r²SCAN run on Hg2GeO4 in #62 finished: bulk elastic modulus = 51 GPa
DD-r²SCANH with spin-orbit coupling run on MgCd2ZnSe4 in #82 finished: calculated band gap = 2.56 eV